At the r2SCAN+rVV10 level, chalcopyrite CdGeAs2(103) shows a surface energy of 0.8 J m⁻².

According to r²SCAN, orthorhombic Y3Ni3InSb2(011) (space group Imm2) (spin polarisation off) has a surface energy of 1.3 J m⁻².